DFT results

* Hf1 Se2 Sn1 Te2, free-standing 2D crystal, under an in-plane biaxial strain of -1.5%: PBE density of states within about 0.2 eV of the Fermi level 0.256 states/eV per atom, mean in-plane stress, positive in tension -1.015 N/m
* RuCoNiAl in F-43m: PBEsol density of states within about 0.2 eV of the Fermi level 1.018 states/eV per atom, mean Fermi velocity 1.920 10⁵ m/s, spin polarisation near the Fermi level 18.45 %, shear modulus (Hill average) 73.70 GPa, Young's modulus (Hill average) 198.6 GPa, elastic constant C11 246.2 GPa
* In3 Pd2 in No. 164: PBE (remark: doubtful: the average over energy may be far from the value at the Fermi level itself, and can even change the other way) density of states within about 0.2 eV of the Fermi level 0.310 states/eV per atom
* δ-Ni₂Al₃: PBE density of states within about 0.2 eV of the Fermi level 0.288 states/eV per atom
* Co7 Ir3 in No. 156: PBEsol density of states within about 0.2 eV of the Fermi level 1.042 states/eV per atom, spin polarisation near the Fermi level -19.36 %, largest spin moment on one atom 1.640 μB
* NbCo2 in Fd-3m, +1% biaxial strain in the (111) plane: revPBE density of states within about 0.2 eV of the Fermi level 1.592 states/eV per atom
* B2 Co3 Y1 in No. 191, +3% biaxial strain parallel to (0001): revPBE density of states within about 0.2 eV of the Fermi level 0.577 states/eV per atom
* Ga2 Na6 Zn1 in No. 166: LDA density of states within about 0.2 eV of the Fermi level 0.387 states/eV per atom